Computed values

According to rev-vdW-DF2, the (001) surface of Ti2Zr2Hf3N7 in C2/m (13.9 Å film) (remark: doubtful: it includes the strain energy of another functional's geometry) has a surface formation energy of 2.61 J m-2.